First-principles data

Ti-for-Al substitution at the Σ9 (221)[11̄0] STGB of CsCl-type NiAl, substituting for Al 2.2 Å from the boundary plane, one solute atom per 0.74 nm² / r2SCAN meta-GGA (remark: not checked against measurements) / segregation energy E_seg (zero: solute substituting in bulk NiAl, negative: bound): -0.53 eV